When the (001) face of Ge1 Ti1 Zr1 (space group #139) (22.3 Å film) is calculated with HISS (remark: doubtful: it includes the strain energy of another functional's geometry), the specific surface energy is 1.75 J/m^2.
We ran DFT-r2SCAN on the (112̄0) face of O6 Ru2 Sr1 (space group #162) (5.2 Å film) and found that its specific surface energy is 0.67 J/m^2.
When the (100) face of Co2 Ni1 (space group #139) (3.7 Å film) is calculated with PET-OMat-S (machine-learned potential), the specific surface energy is 2.49 J/m^2.
When the (112̄0) face of Hf1 N4 Nb2 Zr1 (space group #156) (7.6 Å film) is calculated with DFT-r2SCAN, the specific surface energy is 2.54 J/m^2.
When the (010) face of Au1 Cu1 Ni3 Sn2 (space group #8) (5.9 Å film) is calculated with DFT-PBEsol, the specific surface energy is 1.26 J/m^2.
We ran vdW-DF on the (110) surface of Pd2B (space group Pnnm) (6.9 Å film) (remark: doubtful: it includes the strain energy of another functional's geometry) and found that its specific surface energy is 1.26 J/m^2.
When the (001) surface of Mg2IrZn2 (space group C2/c) (6.6 Å film) is calculated with PET-OMAD-S (machine-learned potential), the specific surface energy is 1.28 J/m^2.
When the (100) face of Ca1 Ga2 Ru1 (space group #62) (7.3 Å film) is calculated with DFT-PBEsol, the specific surface energy is 1.38 J/m^2.
When the (110) face of In1 V2 (space group #139) (4.5 Å film) is calculated with DFT-PBEsol, the specific surface energy is 1.81 J/m^2.
When the (110) face of C4 Sc2 Zr3 (space group #12) (12.5 Å film) is calculated with r2SCAN+SOC (remark: doubtful: it includes the strain energy of another functional's geometry), the specific surface energy is 2.89 J/m^2.
When the (101̄0) face of Po1 Ti1 (space group #194) (6.5 Å film) is calculated with N12 (remark: doubtful: it includes the strain energy of another functional's geometry), the specific surface energy is 0.14 J/m^2.
When the (010) face of Mg2 O3 Sr1 (space group #71) (6.2 Å film) is calculated with r2SCAN+D3(BJ)-ATM, the specific surface energy is 1.26 J/m^2.
When the (001) surface of Ta2NbW3Mo6 (space group Immm) (20.1 Å film) is calculated with DFT-HSE06 (remark: doubtful: it includes the strain energy of another functional's geometry), the specific surface energy is 3.31 J/m^2.
We ran r2SCAN+rVV10 on the (101) face of Fe2 Rh1 Zr3 (space group #123) (12.0 Å film) (remark: doubtful: it includes the strain energy of another functional's geometry) and found that its specific surface energy is 2.39 J/m^2.
We ran r2SCAN+D3(BJ)-ATM on the (110) surface of Mg5Pd4Sn (space group P4/mmm) (4.4 Å film) (remark: doubtful: it includes the strain energy of another functional's geometry) and found that its specific surface energy is 1.18 J/m^2.
We ran PET-OMat-S (machine-learned potential) on the (001) face of Co1 Ge1 Mn1 (space group #62) (10.5 Å film) and found that its specific surface energy is 2.09 J/m^2.
We ran PET-OMat-S (machine-learned potential) on the (100) face of As1 Pd1 Rh1 (space group #129) (3.9 Å film) and found that its specific surface energy is 1.06 J/m^2.
We ran DFT-HSE06 on the (100) face of F1 H3 K4 (space group #139) (11.0 Å film) and found that its specific surface energy is 0.15 J/m^2.
When the (100) surface of Ruddlesden-Popper Ba2ZrO4 (space group I4/mmm) (4.2 Å film) is calculated with DFT-PBEsol, the specific surface energy is 0.72 J/m^2.
When the (11-20) surface of YScCSe (space group R3m) (3.6 Å film) is calculated with DFT-HSE06, the specific surface energy is 1.06 J/m^2.
When the (100) face of Ni3 Pt1 (space group #139) (9.0 Å film) is calculated with r2SCAN+rVV10 (remark: doubtful: it includes the strain energy of another functional's geometry), the specific surface energy is 2.75 J/m^2.
We ran DFT (LDA) on the (111) face of L12 UAl₃ (4.9 Å film) (remark: not the ground state; doubtful: it includes the strain energy of another functional's geometry) and found that its specific surface energy is 1.71 J/m^2.
We ran r2SCAN+D3(BJ)-ATM on the (110) surface of HfGeO4 (space group I41/amd) (11.8 Å film) and found that its specific surface energy is 1.50 J/m^2.
We ran DFT (LDA) on the (001) surface of Sc2InN3 (space group Pmmn) (9.6 Å film) (remark: doubtful: it includes the strain energy of another functional's geometry) and found that its specific surface energy is 1.98 J/m^2.